Computed values

We ran HSE06-D3(BJ)//r2SCAN+rVV10 on the reaction Ru(tmm)(CO)3 → Ru(tmm)(CO)2* + CO (Ru(tmm)(CO)3 = tricarbonyl(trimethylenemethane)ruthenium) at a full inhibitor layer of hexafluoroacetylacetone (enol) (bound by Hhfac + NH2* → C5HO2F6* + NH3; 1.7 per nm²) on amorphous Si₃N₄ surface with 4.3 NH₂ nm⁻² and 4.3 NH nm⁻² (1.16 nm² cell) (remark: not checked against measurements; an unconfirmed saddle; its edge-sharing tetrahedra may be unusually reactive; one patch of a glass that a learned potential made; the slab has a lower form) and found that its E_TS relative to the separated reactants is 2.10 eV, its reaction barrier from the adsorbed state is 2.55 eV and its change in transition-state energy due to the inhibitor (inhibited − uninhibited, most favorable site on each) is 1.26 eV.

We ran rev-vdW-DF2//r2SCAN+rVV10 on the reaction Ru(EtCp)2 → C14H17Ru* + H* (by C-H scission; Ru(EtCp)2 = bis(ethylcyclopentadienyl)ruthenium) at a full inhibitor layer of butanethiol (bound by BuSH → C4H9S* + ½ H2; 5.9 per nm²) on bare (110) face of molybdenum (1.54 nm² cell) (remark: not checked against measurements; from a constrained structure, not a true saddle; the inhibitors move aside, over an unknown barrier) and found that its E_TS relative to the separated reactants is 4.45 eV, its reaction barrier from the adsorbed state is 4.88 eV and its change in transition-state energy due to the inhibitor (inhibited − uninhibited, most favorable site on each) is 7.14 eV.

We ran rev-vdW-DF2 on r2SCAN+rVV10 geometries on the reaction Si-Si + HF → Si-F + H-Si of one molecule with one Si-Si bond in amorphous SiO_x (x = 1.5) in a supercell of composition Si₄₄O₆₆ (at one 2.42 Å bond picked for a low transition state, with the attacked Si bonded to 2 O and 2 Si, and the leaving Si to 2 O and 2 Si at angles of 101°, 105° and 125° to the bond) (remark: barely checked against measurements; the glass is a bond-switching model; other bonds change too; probably about 0.2 eV too low, to judge by coupled cluster on molecules) and found that its TS energy (relative to the isolated molecule and bare glass) is 0.67 eV and its E_act with respect to the molecule's most favorable state next to the bond is 1.01 eV.

We ran optB88-vdW//r2SCAN+rVV10 on the reaction [C4H9S]* + HfCpCl3 → Cl* + [C4H9S]Hf(C5H5)Cl2 (HfCpCl3 = trichloro(cyclopentadienyl)hafnium) at a full inhibitor layer of butanethiol (bound by BuSH → C4H9S* + ½ H2; 5.7 per nm²) on bare Ru(0001) (1.57 nm² cell) (remark: not checked against measurements; from a constrained structure, not a true saddle) and found that its E_TS relative to the separated reactants is 4.01 eV and its reaction barrier from the adsorbed state is 4.66 eV.

We ran PBE0-D3(BJ) on r2SCAN+rVV10 geometries on the reaction Si-H + HF → Si-F + H2 of one molecule with one Si-H bond in hydrogenated amorphous silicon carbonitride (a-SiCN:H, 39 at.% H, Si₃₆N₂₂C₂₈H₅₄ cell) (at one 1.49 Å bond picked for a low transition state, with the attacked Si bonded to 1 H, 2 N and 1 C, and the leaving H to 1 Si) (remark: barely checked against measurements; the glass is a bond-switching model; other bonds change too; probably about 0.2 eV too low, to judge by coupled cluster on molecules; the highest of 2 saddles) and found that its TS energy (relative to the isolated molecule and bare glass) is 0.75 eV and its E_act with respect to the molecule's most favorable state next to the bond is 1.09 eV.

We ran r2SCAN+rVV10 on the reaction Zr-O + H2O → Zr-OH + H-O of one molecule with one Zr-O bond in non-crystalline ZrSiO₄ (at one 2.23 Å bond picked as typical, with the attacked Zr bonded to 7 O, and the leaving O to 4 Zr at angles of 97°, 109° and 140° to the bond) (remark: barely checked against measurements; a learned potential made the glass; other bonds change too; probably about 0.2 eV too low, to judge by coupled cluster on molecules; the search is unsure in glasses with a metal; the attacked bond doesn't fully break) and found that its TS energy (relative to the isolated molecule and bare glass) is 0.99 eV.

When the reaction MoOF4 → MoOF3* + F* on hydroxylated m-ZrO₂(1̄11) slab carrying 4.5 bridging OH per nm² (1.33 nm² cell) is calculated with rev-vdW-DF2//r2SCAN+rVV10 (remark: r2SCAN+rVV10 missed its lab check on barriers), the E_TS relative to the separated reactants is -1.29 eV.

We ran optB88-vdW//r2SCAN+rVV10 on the reaction O-H* + HfCp2Me2 → O-Hf(C5H5)2Me* + CH4 (HfCp2Me2 = bis(cyclopentadienyl)dimethylhafnium) at a full inhibitor layer of (dimethylamino)trimethylsilane (bound by SiMe3(NMe2) + H* → SiC3H9* + C2H7N; 2.5 per nm²), less one molecule per cell, on amorphous HfO₂ film surface with an areal OH density of 6.7/nm² (1.19 nm² cell) (remark: not checked against measurements; one patch of a glass that a learned potential made) and found that its E_TS relative to the separated reactants is -0.03 eV, its reaction barrier from the adsorbed state is 1.25 eV, its change in transition-state energy due to the inhibitor (inhibited − uninhibited, most favorable site on each) is 0.43 eV, its reaction energy from the separated reactants to the adsorbed products is -1.84 eV and its ΔE_r for non-interacting reactants going to non-interacting products is -2.14 eV.

We ran rev-vdW-DF2//r2SCAN+rVV10 on the reaction O-H* + MoCl5 → O-MoCl4* + HCl at a full inhibitor layer of bis(dimethylamino)dimethylsilane (bound by SiMe2(NMe2)2 + H* → SiC4H12N* + C2H7N; 0.7 per nm²) on methylated amorphous SiO2 (a model of SiOCH), with 2.8 Si-CH3 and 1.4 OH per nm² (1.45 nm² cell) (remark: not checked against measurements; its electronic state is in doubt; one patch of a glass that a learned potential made; the slab may have a lower form) and found that its E_TS relative to the separated reactants is 1.54 eV and its change in transition-state energy due to the inhibitor (inhibited − uninhibited, most favorable site on each) is 1.60 eV.

We ran PBE0-D3(BJ) on r2SCAN+rVV10 geometries on the reaction Si-CH3 + H2 → Si-H + CH4 of one molecule with one Si-CH3 bond in low-k organosilicate glass (SiCOH) with a 1:3 CH3:Si ratio (Si₃₀C₁₀O₅₅H₃₀ supercell) (at one 1.84 Å bond picked as typical, with the attacked Si bonded to 3 O and 1 C, and the leaving C to 3 H and 1 Si at angles of 111°, 111° and 111° to the bond) (remark: barely checked against measurements; the glass is a bond-switching model; other bonds change too; probably about 0.2 eV too low, to judge by coupled cluster on molecules) and found that its TS energy (relative to the isolated molecule and bare glass) is 2.94 eV and its E_act with respect to the molecule's most favorable state next to the bond is 3.01 eV.

When the reaction Si-H + HF → Si-F + H2 of one molecule with one Si-H bond in hydrogenated amorphous silicon, with 10% H (modelled as H12Si108) (at one 1.5 Å bond picked as typical, with the attacked Si bonded to H at 1.50, Si at 2.35, Si at 2.36 and Si at 2.36 Å, and the leaving H to 1 Si) is calculated with PBE0-D3(BJ) on r2SCAN+rVV10 geometries (remark: barely checked against measurements; a learned potential made the glass; some cells of the glass have a lower form; probably about 0.2 eV too low, to judge by coupled cluster on molecules), the TS energy (relative to the isolated molecule and bare glass) is 1.50 eV.

We ran rev-vdW-DF2 on r2SCAN+rVV10 geometries on the reaction B-O + NH3 → B-NH2 + H-O of one molecule with one B-O bond in borosilicate glass with four B to 15 Si (modelled as Si30B8O72) (at one 1.36 Å bond picked as typical, with the attacked B bonded to 3 O, and the leaving O to 1 B and 1 Si at an angle of 125° to the bond) (remark: barely checked against measurements; the glass is a bond-switching model; probably about 0.2 eV too low, to judge by coupled cluster on molecules) and found that its TS energy (relative to the isolated molecule and bare glass) is 0.82 eV and its E_act with respect to the molecule's most favorable state next to the bond is 1.66 eV.

When the reaction Hf(NMe2)4 → Hf(NMe2)3* + NMe2* (Hf(NMe2)4 = tetrakis(dimethylamido)hafnium) at a full inhibitor layer of pyrrole (bound by pyrrole → C4H4N* + ½ H2; 4.7 per nm²), less one molecule per cell, on bare (110) face of tungsten (1.48 nm² cell) is calculated with optB88-vdW//r2SCAN+rVV10 (remark: not checked against measurements), the E_TS relative to the separated reactants is 0.75 eV, the reaction barrier from the adsorbed state is 2.07 eV, the change in transition-state energy due to the inhibitor (inhibited − uninhibited, most favorable site on each) is 3.71 eV and the reaction energy from the separated reactants to the adsorbed products is 0.17 eV.

We ran r2SCAN on r2SCAN+rVV10 geometries on the reaction Y-O + H2O → Y-OH + H-O of one molecule with one Y-O bond in non-crystalline Y₂Si₂O₇ (at one 2.26 Å bond picked for a low product, with the attacked Y bonded to 8 O, and the leaving O to 1 Si and 2 Y at angles of 98° and 141° to the bond) (remark: barely checked against measurements; a learned potential made the glass; other bonds change too; probably about 0.2 eV too low, to judge by coupled cluster on molecules; the search is unsure in glasses with a metal; the attacked bond doesn't fully break; a higher saddle may lie on the way) and found that its TS energy (relative to the isolated molecule and bare glass) is -0.68 eV and its E_act with respect to the molecule's most favorable state next to the bond is 0.80 eV.

We ran rev-vdW-DF2//r2SCAN+rVV10 on the reaction O-H* + MoO2Cl2 → O-MoO2Cl* + HCl at a full inhibitor layer of aniline (bound by aniline + OH* → C6H6N* + H2O; 4.5 per nm²), less one molecule per cell, on amorphous Al₂O₃ film surface with an areal OH density of 7.2/nm² (1.11 nm² cell) (remark: not checked against measurements; from a constrained structure, not a true saddle; one patch of a glass that a learned potential made; the slab has a lower form) and found that its E_TS relative to the separated reactants is 0.17 eV and its reaction barrier from the adsorbed state is 0.58 eV.

When the reaction [C4H9O3P]H* + RuO4 → [C4H9O3P]ORuO2(OH)* at a full inhibitor layer of butylphosphonic acid (bound by BuPO3H2 → PC4H10O3* + ½ H2; 5.4 per nm²) on bare (111) face of copper (1.48 nm² cell) is calculated with rev-vdW-DF2//r2SCAN+rVV10 (remark: not checked against measurements), the E_TS relative to the separated reactants is 0.66 eV and the reaction energy from the separated reactants to the adsorbed products is -1.14 eV.

We ran optB88-vdW//r2SCAN+rVV10 on the reaction [C4H9S]* + Hf(NMe2)4 → NMe2* + [C4H9S]Hf(NMe2)3 (Hf(NMe2)4 = tetrakis(dimethylamido)hafnium) at a full inhibitor layer of butanethiol (bound by BuSH → C4H9S* + ½ H2; 5.4 per nm²) on bare (111) face of platinum (1.67 nm² cell) (remark: not checked against measurements; a surface atom is drawn up, over an unknown barrier; an inhibitor lifts off the surface, over an unknown barrier; from a constrained structure, not a true saddle) and found that its E_TS relative to the separated reactants is 2.63 eV and its reaction barrier from the adsorbed state is 3.44 eV.

When the reaction RuO4 → RuO3* + O* on disordered RuO2 layer on Ru(0001), with 3.8 OH per nm² (a model of ruthenium's native oxide) (1.57 nm² cell) is calculated with RPBE//r2SCAN+rVV10 (remark: r2SCAN+rVV10 missed its lab check on barriers; its electronic state is in doubt; one patch of a glass that a learned potential made), the E_TS relative to the separated reactants is 0.66 eV.

When the reaction [C2H5O]* + MoO2Cl2 → Cl* + [C2H5O]MoO2Cl at a full inhibitor layer of ethanol (bound by EtOH + OH* → C2H5O* + H2O; 3.4 per nm²) on amorphous WO3 with 4.1 OH per nm² (a model of tungsten's native oxide) (1.46 nm² cell) is calculated with optB88-vdW//r2SCAN+rVV10 (remark: not checked against measurements; from a constrained structure, not a true saddle; one patch of a glass that a learned potential made; the products lie above the transition state), the E_TS relative to the separated reactants is 1.09 eV.

When the reaction Si-CH3 + NH3 → Si-NH2 + CH4 of one molecule with one Si-CH3 bond in organosilica glass (SiCOH) with Si:CH3 = 3:2 (model composition Si₂₇C₁₈O₄₅H₅₄) (at one 1.83 Å bond picked for a low transition state, with the attacked Si bonded to 3 O and 1 C, and the leaving C to 3 H and 1 Si at angles of 110°, 110° and 112° to the bond) is calculated with rev-vdW-DF2 on r2SCAN+rVV10 geometries (remark: barely checked against measurements; the glass is a bond-switching model; probably about 0.2 eV too low, to judge by coupled cluster on molecules), the TS energy (relative to the isolated molecule and bare glass) is 1.70 eV and the E_act with respect to the molecule's most favorable state next to the bond is 1.36 eV.

We ran rev-vdW-DF2 on r2SCAN+rVV10 geometries on the reaction Si-O + HCl → Si-Cl + H-O of one molecule with one Si-O bond in phosphosilicate glass with one P to eight Si (modelled as Si32P4O74) (at one 1.61 Å bond picked as typical, with the attacked Si bonded to 4 O, and the leaving O to 2 Si at an angle of 158° to the bond) (remark: barely checked against measurements; the glass is a bond-switching model; probably about 0.2 eV too low, to judge by coupled cluster on molecules) and found that its TS energy (relative to the isolated molecule and bare glass) is 1.78 eV and its E_act with respect to the molecule's most favorable state next to the bond is 2.01 eV.

When the reaction MoCp2H2 → MoH2(C5H5)* + C5H5* (MoCp2H2 = bis(cyclopentadienyl)dihydridomolybdenum) on clean TiSi₂(001) with the C54 structure (1.57 nm² cell) is calculated with optB88-vdW//r2SCAN+rVV10 (remark: r2SCAN+rVV10 missed its lab check on barriers; a higher saddle may lie on the way; other bonds change too; the slab has a lower form), the E_TS relative to the separated reactants is -1.16 eV.

We ran r2SCAN+rVV10 on the reaction [C5H7O2]* + Hf(NMe2)4 → NMe2* + [C5H7O2]Hf(NMe2)3* (Hf(NMe2)4 = tetrakis(dimethylamido)hafnium) at a full inhibitor layer of acetylacetone (enol) (bound by Hacac → C5H7O2* + ½ H2; 3.4 per nm²), less one molecule per cell, on bare TiN(100) (1.78 nm² cell) (remark: not checked against measurements) and found that its E_TS relative to the separated reactants is 0.61 eV and its reaction barrier from the adsorbed state is 1.41 eV.

We ran r2SCAN+rVV10 on the reaction O-[C3H9Si]* + Hf(NMe2)4 → O-Hf(NMe2)3* + [C3H9Si]NMe2 (Hf(NMe2)4 = tetrakis(dimethylamido)hafnium) at a full inhibitor layer of (dimethylamino)trimethylsilane (bound by SiMe3(NMe2) + H* → SiC3H9* + C2H7N; 3.9 per nm²) on amorphous Ta₂O₅ film surface with an areal OH density of 4.7/nm² (1.27 nm² cell) (remark: not checked against measurements; from a constrained structure, not a true saddle; one patch of a glass that a learned potential made; the slab has a lower form) and found that its E_TS relative to the separated reactants is 2.40 eV and its reaction barrier from the adsorbed state is 3.09 eV.